Simulation summary

| Formula | Space group | System | Functional | Remark | Result |
|---|---|---|---|---|---|
| Tl2CaI4 | #12 | uniaxial strain ∥ [010]: -2.4% | hybrid DFT (HSE06) | - | computed smallest direct gap 3.559 eV |
| NbCu2Al3 | P4/mmm | - | PET-OMAD-S (machine-learned potential) | without LO-TO splitting | highest phonon wavenumber at q = 0 (without LO–TO splitting) 303 cm^-1 |